First-principles data

RPBE at r2SCAN's lattice predicts that a defect pair of a nitrogen dopant on an oxygen site and a hafnium dopant on an yttrium site in cubic Y2O3 (charge +1, C1 symmetry) has a bond length N-Hf (at the defect) of 2.128 Å.